When the (010) surface of IrPdSi2 in P21/m (10.5 Å film) is calculated with r²SCAN, the mean distance to the nearest neighbour is 2.366 Å, the distance between the film's outermost nuclei is 8.592 Å and the shortest distance between two atoms is 2.299 Å.
When Sr2ZnNAs (100) in P21/m (19.5 Å film) is calculated with HSE06, the mean distance to the nearest neighbour is 2.299 Å, the distance between the film's outermost nuclei is 17.38 Å and the shortest distance between two atoms is 1.913 Å.
When Li4ZnN2 (11-20) in R-3m (9.0 Å film) is calculated with HSE06, the mean distance to the nearest neighbour is 1.922 Å, the distance between the film's outermost nuclei is 7.417 Å and the shortest distance between two atoms is 1.830 Å.
We ran r²SCAN on CaPtSn (10-10) in P-62m (6.4 Å film) and found that its mean distance to the nearest neighbour is 2.786 Å, its distance between the film's outermost nuclei is 4.967 Å and its shortest distance between two atoms is 2.670 Å.
We ran r²SCAN on Co4PtNi8 (100) in C2/m (11.7 Å film) and found that its mean distance to the nearest neighbour is 2.422 Å, its distance between the film's outermost nuclei is 11.15 Å and its shortest distance between two atoms is 2.351 Å.
We ran HSE06 on thallium(I) astatide (001) in Fm-3m (3.5 Å film) and found that its mean distance to the nearest neighbour is 3.604 Å, its distance between the film's outermost nuclei is 0.000 Å and its shortest distance between two atoms is 3.604 Å.
When Sc4NiCu2Ga (11-20) in R-3m (11.4 Å film) is calculated with r²SCAN, the mean distance to the nearest neighbour is 2.676 Å, the distance between the film's outermost nuclei is 9.367 Å and the shortest distance between two atoms is 2.519 Å.
When Mg2Y3In (10-10) in P-3m1 (9.1 Å film) is calculated with r²SCAN, the mean distance to the nearest neighbour is 3.201 Å, the distance between the film's outermost nuclei is 7.651 Å and the shortest distance between two atoms is 3.185 Å.
When a slab model of the (11-20) surface of Zr2WVC4 (about 8 Å thick, with Hf for the outermost Zr) is calculated with GGA-PBEsol, the mean distance to the nearest neighbour is 2.078 Å, the height between the outermost atoms is 6.497 Å and the distance from a replaced site to the nearest atom of the rest of the film is 2.159 Å.
We ran r²SCAN on Mg2B (100) in C2/m (10.8 Å film) and found that its mean distance to the nearest neighbour is 2.392 Å, its distance between the film's outermost nuclei is 10.87 Å and its shortest distance between two atoms is 1.726 Å.
When UCu2P2 (11-20) in P-3m1 (5.8 Å film) is calculated with GGA-PBEsol, the mean distance to the nearest neighbour is 2.354 Å, the distance between the film's outermost nuclei is 3.958 Å and the shortest distance between two atoms is 2.240 Å.
When BaIr2Sn2 (100) in I4/mmm (4.4 Å film) is calculated with GGA-PBEsol, the mean distance to the nearest neighbour is 2.716 Å, the distance between the film's outermost nuclei is 3.259 Å and the shortest distance between two atoms is 2.536 Å.